Calculated properties

Calculations on the reaction NH3(g) + H* → NH2* + H2(g) (exchange with a surface group; the two bonds swap partners) at a surface Si atom on H-covered 4H-SiC(11-20) (1.07 nm² cell) with transition-state theory on r2SCAN+rVV10 (remark: not checked against measurements) yield a log10 of the rate of crossing the barrier in s⁻¹ (from the gas at 1 Torr, per free site, 1100 °C) of -4.5, a log10 of the rate of crossing the barrier in s⁻¹ (from the gas at 1 Torr, per free site, 1350 °C) of -3.3 and a log10 of the rate of crossing the barrier in s⁻¹ (from the gas at 1 Torr, per free site, 1600 °C) of -2.3.

With transition-state theory on r2SCAN+rVV10, we obtain for the etch step (*Ge)2(*GeH)SiH + HCl(g) → (*Ge)(*GeH)SiHCl + *GeH (HCl breaking the Si-Ge back bond) on H/Si₀.₅Ge₀.₅(100)-(2×1) at a coverage of one H on each dimer atom (attack on the 2.38 Å bond of the Si with pre-reaction bonds to H (1.49 Å) and Ge (2.38, 2.39, 2.45 Å), in a cell of 1.22 nm²) (remark: this method missed its lab check on barriers; a lower path may exist; one random arrangement of the alloy) a log10 of the rate of crossing the barrier in s⁻¹ (from the gas at 1 Torr, per free site, 25 °C) of -16.4, a log10 of the rate of crossing the barrier in s⁻¹ (from the gas at 1 Torr, per free site, 250 °C) of -7.9, a log10 of the rate of crossing the barrier in s⁻¹ (from the gas at 1 Torr, per free site, 600 °C) of -3.3, a log10 of the rate constant of crossing the barrier in s⁻¹ (from the adsorbed state, 25 °C) of -10.3 and a log10 of the rate constant of crossing the barrier in s⁻¹ (from the adsorbed state, 250 °C) of -0.7.

Calculations on the reaction Si2Cl6(g) → Si2Cl5* + Cl* (dissociative adsorption) at neighbouring atoms of two dimers in one row (bare Si and bare Si) on otherwise H-covered Si(001)-2×1 (2.36 nm² cell) with transition-state theory on r2SCAN+rVV10 (remark: this method missed its lab check on barriers) yield a log10 of the rate of crossing the barrier in s⁻¹ (from the gas at 1 Torr, per free site, 400 °C) of 1.3, a log10 of the rate of crossing the barrier in s⁻¹ (from the gas at 1 Torr, per free site, 600 °C) of 1.1, a log10 of the rate of crossing the barrier in s⁻¹ (from the gas at 1 Torr, per free site, 800 °C) of 1.0, a log10 of the rate of crossing the barrier in s⁻¹ (from the gas at 1 Torr, per free site, 1000 °C) of 0.9, a log10 of the rate constant of crossing the barrier in s⁻¹ (from the adsorbed state, 400 °C) of 10.0 and a log10 of the rate constant of crossing the barrier in s⁻¹ (from the adsorbed state, 600 °C) of 10.5.

With transition-state theory on rev-vdW-DF2//r2SCAN+rVV10, we obtain for the etch step NF3(g) → 2 F (each on 1 Al) + NF (on 2 Al and 2 O), with the surface's Al-O formed, and Al-O parted (NF3 breaking its N-F bond) on bare amorphous Al2O3 (1.11 nm² cell) (remark: not checked against measurements; one patch of a glass that a learned potential made) a log10 of the rate of crossing the barrier in s⁻¹ (from the gas at 1 Torr, per free site, 250 °C) of 4.1 and a log10 of the rate of crossing the barrier in s⁻¹ (from the gas at 1 Torr, per free site, 600 °C) of 3.3.

Calculations on the etch step (*N)(*O)2Si(OH) + H2O(g) → (*N)(*O)Si(OH)2 + *OH (H2O breaking the Si-O back bond) on amorphous Si₂N₂O surface bearing 1.7 NH₂ groups, 3.4 OH groups and 3.4 NH groups per square nanometer (at the silicon atom originally bound to oxygen at 1.62, 1.63 and 1.63 Å and to nitrogen at 1.71 Å, with the 1.63 Å bond being cleaved, 1.18 nm² slab model) with transition-state theory on RPBE//r2SCAN+rVV10 (remark: r2SCAN+rVV10 missed its lab check on barriers; a higher saddle may lie on the way; its edge-sharing tetrahedra may be unusually reactive; one patch of a glass that a learned potential made; one site of one small amorphous model; the surface is metastable, as it has a lower form) yield a log10 of the rate of crossing the barrier in s⁻¹ (from the gas at 1 Torr, per free site, 250 °C) of -11.1, a log10 of the rate of crossing the barrier in s⁻¹ (from the gas at 1 Torr, per free site, 600 °C) of -5.9, a log10 of the rate constant of crossing the barrier in s⁻¹ (from the adsorbed state, 25 °C) of -15.3, a log10 of the rate constant of crossing the barrier in s⁻¹ (from the adsorbed state, 250 °C) of -3.1 and a log10 of the rate constant of crossing the barrier in s⁻¹ (from the adsorbed state, 600 °C) of 3.4.

Calculations on the etch step (*Ge)2(*GeH)Ge(CH3) + HF(g) → (*Ge)2GeF(CH3) + *GeH2 (HF breaking the Ge-Ge dimer bond) on (2×1) Ge(100) with one hydrogen atom chemisorbed on each atom of the surface dimers (1.28 nm² surface cell) with transition-state theory on RPBE//r2SCAN+rVV10 (remark: r2SCAN+rVV10 missed its lab check on barriers) yield a log10 of the rate of crossing the barrier in s⁻¹ (from the gas at 1 Torr, per free site, 25 °C) of -20.6, a log10 of the rate of crossing the barrier in s⁻¹ (from the gas at 1 Torr, per free site, 250 °C) of -10.4 and a log10 of the rate of crossing the barrier in s⁻¹ (from the gas at 1 Torr, per free site, 600 °C) of -4.9.

With transition-state theory on rev-vdW-DF2//r2SCAN+rVV10, we obtain for the reaction NH3 → NH2* + H* (dissociative adsorption) on bare (0001) face of low quartz (SiO₂) terminated by siloxane groups (1.44 nm² supercell) (remark: r2SCAN+rVV10 missed its lab check on barriers; another bond may react more easily; may be largely strain; the saddle may be that of another motion; this method's largest rise lies between other states) a log10 of the rate of crossing the barrier in s⁻¹ (from the gas at 1 Torr, per free site, 100 °C) of -25.1, a log10 of the rate of crossing the barrier in s⁻¹ (from the gas at 1 Torr, per free site, 200 °C) of -19.4, a log10 of the rate of crossing the barrier in s⁻¹ (from the gas at 1 Torr, per free site, 300 °C) of -15.6 and a log10 of the rate of crossing the barrier in s⁻¹ (from the gas at 1 Torr, per free site, 400 °C) of -12.9.

With transition-state theory on RPBE//r2SCAN+rVV10, we obtain for the reaction NH3(g) → NH2* + H* (dissociative adsorption; NH2 goes to the Ge atom and H to the Sn atom) at the two atoms of one dimer (bare Ge and bare Sn) on H-terminated Ge(001)-(2×1) except at the reaction site (2.56 nm² surface cell) (remark: r2SCAN+rVV10 missed its lab check on barriers) a log10 of the rate of crossing the barrier in s⁻¹ (from the gas at 1 Torr, per free site, 300 °C) of -6.2, a log10 of the rate of crossing the barrier in s⁻¹ (from the gas at 1 Torr, per free site, 400 °C) of -4.9, a log10 of the rate of crossing the barrier in s⁻¹ (from the gas at 1 Torr, per free site, 500 °C) of -3.9, a log10 of the rate constant of crossing the barrier in s⁻¹ (from the adsorbed state, 300 °C) of -1.0, a log10 of the rate constant of crossing the barrier in s⁻¹ (from the adsorbed state, 400 °C) of 1.0 and a log10 of the rate constant of crossing the barrier in s⁻¹ (from the adsorbed state, 500 °C) of 2.4.